{"compound": "Al6C3SeS2", "system": "slab cut parallel to the (10-10) plane, about 10 Å thick ({11-20} on the underlying hexagonal axes), with In for the outermost Al", "method": "SCAN", "electron affinity (EA) [eV]": 3.54}